At the r2SCAN+rVV10 level, YBi₂O₄I in No. 123 shows a ΔH_f of -2.15 eV/atom.
According to r2SCAN meta-GGA, MnAg₁₁O₂ in No. 164 has a ΔH_f of -0.41 eV/atom.
At the r2SCAN+rVV10 level, MnIrP in No. 129 shows a ΔH_f of -0.46 eV/atom.
According to r2SCAN meta-GGA, Li₄VO₄F in No. 9 has a ΔH_f of -2.67 eV/atom.